crystal & symmetry & case & method & remark & result \\
\hline
CoSi2 & No. 225 & slip along [100] on the (001) plane, slip between atomic layers separated by 1.33 Å & r2SCAN & not checked against measurements & unstable SFE with both in-plane and out-of-plane relaxation 2030 mJ/m²; u_max/u_slip on the γ-line, relaxed both normal to the plane and sideways 0.25 \\
thermal ALD of RuSi on Ru/Si-terminated CsCl-type RuSi(110) from Ru(CO)5, then SiH3N(CH3)2 & - & doses: 10 Pa for 2 s then 100 Pa for 10 s, with 5 s purges & a mean-field microkinetic model on optB88-vdW//rev-vdW-DF2 (worse than guessing on published processes) & this model missed its lab check; growth from the precursor alone may be false; the model has no sink for the precursor's carbon, so any that stays limits growth; saturation is unsure, as dense layers rebuild the surface; unlimited, CVD-like growth from an endless supply of gas, off the film's composition, with solid C favoured & net areal density of Ru atoms added per cycle at 200 °C 70 atoms/nm²; net areal density of Si atoms added per cycle at 200 °C 110 atoms/nm²; net areal density of Ru atoms added per cycle at 300 °C 18000 atoms/nm²; net areal density of Si atoms added per cycle at 300 °C 27000 atoms/nm²; net areal density of Ru atoms added per cycle at 400 °C 130000 atoms/nm²; net areal density of Si atoms added per cycle at 400 °C 200000 atoms/nm² \\
Al & Fm-3m & free-standing 2.3 nm thick (111) film, 10 atomic layers, 300 K, current along [10-1], by projection on atomic spheres & r2SCAN & - & proportion of the total ballistic conductance G_bal in atomic plane 1, counting from the top 11.6 %; proportion of the total ballistic conductance G_bal in atomic plane 2, counting from the top 10.2 %; proportion of the total ballistic conductance G_bal in atomic plane 3, counting from the top 9.8 %; proportion of the total ballistic conductance G_bal in atomic plane 4, counting from the top 9.2 %; proportion of the total ballistic conductance G_bal in atomic plane 5, counting from the top 9.2 % \\
a-SiO2 (4.1 OH/nm²) & - & reaction O-H* + SiH(NMe2)3 → O-SiH(NMe2)2* + HNMe2 (SiH(NMe2)3 = tris(dimethylamino)silane) at a full inhibitor layer of (dimethylamino)trimethylsilane (bound by SiMe3(NMe2) + H* → SiC3H9* + C2H7N; 2.8 per nm²), 1.45 nm² surface unit cell & optB88-vdW//r2SCAN+rVV10 & not checked against measurements; one patch of a glass that a learned potential made; the slab has a lower form & ΔE, separated reactants → separated products 0.18 eV \\
reaction of Al(CH3)2Cl with CH3OH to form Al(CH3O)(CH3)2 and HCl in the gas phase & - & - & collision-limit rate theory on PW6B95-D3(BJ)//ωB97X-D3(BJ) & the same calculation in ωB97M-V missed its lab check on rates; no saddle was found, and the real rate may be far lower & base-10 logarithm of an upper limit to the limiting high-pressure rate constant k∞ in cm³ molecule⁻¹ s⁻¹ at 100 °C -14.4; base-10 logarithm of an upper limit to the limiting high-pressure rate constant k∞ in cm³ molecule⁻¹ s⁻¹ at 200 °C -13.5; base-10 logarithm of an upper limit to the limiting high-pressure rate constant k∞ in cm³ molecule⁻¹ s⁻¹ at 300 °C -12.9; base-10 logarithm of an upper limit to the limiting high-pressure rate constant k∞ in cm³ molecule⁻¹ s⁻¹ at 400 °C -12.4 \\
clean (100)-oriented TiN surface & - & tetrakis(ethylmethylamido)hafnium adsorbed, 1.16 nm² surface unit cell & transition-state theory on optB88-vdW//r2SCAN+rVV10 & not checked against measurements; crowded by its periodic images & Arrhenius Ea for molecular desorption at 250 °C 2.58 eV; log10 of the rate constant for non-dissociative desorption in s⁻¹ at 150 °C -6.0; log10 of the rate constant for non-dissociative desorption in s⁻¹ at 250 °C -0.1; log10 of the rate constant for non-dissociative desorption in s⁻¹ at 350 °C 3.9; log10 of the rate constant for non-dissociative desorption in s⁻¹ at 450 °C 6.7 \\
CoSi & P213 & free-standing 0.66 nm thick (100) film, 12 atomic layers, both faces Co/Si-terminated and cut 0.87 Å above the next Co/Si layer, with 5.2 F atoms/nm² adsorbed in an ordered layer on the top face, 300 K, current along the more conductive in-plane <100> axis & PBEsol on rescaled r2SCAN geometries & not checked against measurements; functionals differ widely on its moments & ballistic conductance per width G/W at -0.2 eV relative to the Fermi level 2.02 G₀/nm; ballistic conductance per width G/W at -0.1 eV relative to the Fermi level 2.00 G₀/nm; ballistic conductance per width G/W at +0.1 eV relative to the Fermi level 3.69 G₀/nm; ballistic conductance per width G/W at +0.2 eV relative to the Fermi level 3.94 G₀/nm \\
amorphous indium zinc oxide with an atomic In:Zn ratio of 1:1 & - & Zn atom (with a share of the trapped electrons; neighbours O at 2.00, 2.01 and 2.04 Å; nearest metal Zn at 2.59 Å; 1.8 Å from the defect) at an O vacancy (charge 0; the missing O was bonded to 1 In and 3 Zn; nearest metals Zn at 1.4 Å, Zn at 1.8 Å, Zn at 1.9 Å, In at 2.3 Å and Zn at 3.0 Å) & r2SCAN ΔSCF & not checked against measurements; a learned potential made the glass & Zn 2p chemical shift in binding energy, referenced to the average of all Zn sites in the defect-free film 0.17 eV \\
fluorine-doped silicate glass (SiOF) with 7 at% F (Si36F8O68 supercell) & - & reaction Si-O + H2O → Si-OH + H-O of one molecule with one Si-O bond, at a typical Si–O–Si linkage of 135°, breaking bond 1.62 Å, target Si bonded to 4 O, leaving O to 2 Si & r2SCAN+rVV10 & the glass is a bond-switching model & ZPE correction to the energy of the reactant complex (relative to the isolated molecule and pristine glass) 0.06 eV; ZPE correction to the TS energy (relative to the gas-phase molecule and the empty glass) -0.01 eV; change in zero-point energy on reaction (from the free molecule and the empty glass) 0.10 eV \\
[Ru(C6H5O3)(H2O)4]²⁺(aq) & - & octahedral, doublet, ligand bound by 1 carbonyl O and 1 phenolic O; ligand, in any protonation state: maltolate & B3LYP-D4/C-PCM with no outer waters & - & highest harmonic frequency 3795 cm⁻¹ \\
clean Ru(0001) surface & - & full inhibitor layer of methanethiol (bound by MeSH → CH3S* + ½ H2), 1.57 nm² supercell, coverage of 6.3 molecules/nm² & RPBE//r2SCAN+rVV10 & r2SCAN+rVV10 missed its lab check on layers' densities and losses & average reaction energy per molecule -1.02 eV; ΔE for re-adding the most weakly bound molecule to the layer -0.34 eV \\
clean TiN(100) vs. amorphous Si3N4 (4.3 NH2/nm², 4.3 NH/nm²) & - & initial uptake of RuO4 after the inhibitor trichloro(propyl)silane (100 Pa; a layer with a one-molecule gap in each cell wherever it stays), precursor gas at 10 Pa & transition-state theory on optB88-vdW//r2SCAN+rVV10 (no better than guessing on published processes) & r2SCAN+rVV10 missed its lab check on sticking probabilities; first steps on ideal surfaces, not a film's selectivity; one patch of a glass that a learned potential made; the slab has a lower form; this approach missed its lab check on selectivity; uptake on Si3N4 is rough; uptake on TiN(100) may be too high & lg of the uptake rate on TiN(100) relative to that on Si3N4, at 150 °C 9.7; lg of the uptake rate on TiN(100) relative to that on Si3N4, at 250 °C 9.5 \\
clean α-Al2O3(0001) & - & etch step *Al + *OH + HF(g) → *Al-F + H2O(g) (HF turning OH into H2O; once the site has reacted with 1 HF), surface unit cell of 1.37 nm² & HSE06-D3(BJ)//r2SCAN+rVV10 & not checked against measurements; a barrierless path may exist; a higher saddle may lie on the way; a lower path may exist; a surface atom is also pulled from its site; the saddle covers only a later part of the step; the saddle covers only part of the step & transition-state energy relative to the adsorbed products 0.86 eV \\
single Zn atom on unsupported 1H-phase MoSe2 monolayer with a Mo vacancy and three of the Se atoms bonded to it also missing, cut from the upper face & - & - & r2SCAN+rVV10 & this method missed its lab check & E_sheet + E_free atom − E_sheet+atom at the most stable site 1.87 eV; ETS (through-sheet penetration, free atom = 0) -1.69 eV; energy of the Zn atom at its global minimum site, bulk Zn as reference -0.19 eV; ETS for penetration vs. bulk Zn 0.00 eV; energy change from an adatom on the pristine sheet to the most stable site -1.67 eV; energy difference between the penetration transition state and an adatom on the pristine sheet, positive if the transition state is higher -1.49 eV \\
the gas-phase reaction SnCl2(PMe3) → SnCl2 + PMe3 & - & - & ωB97M(2)//PBE0-D3(BJ) & not checked against measurements & bond dissociation enthalpy (BDE) at 298 K 103.6 kJ/mol \\
one cesium atom on free-standing graphene with a six-atom hole (one ring) whose 6 rim atoms each carry one fluorine atom & - & - & HSE06+rVV10 on r2SCAN+rVV10 geometries & the same calculation in r2SCAN+rVV10 missed its lab check & E_sheet + E_free atom − E_sheet+atom at the most stable site 1.79 eV; ETS (through-sheet penetration, free atom = 0) 1.75 eV; energy change from an adatom on the pristine sheet to the most stable site -0.14 eV; energy difference between the penetration transition state and an adatom on the pristine sheet, positive if the transition state is higher 3.40 eV \\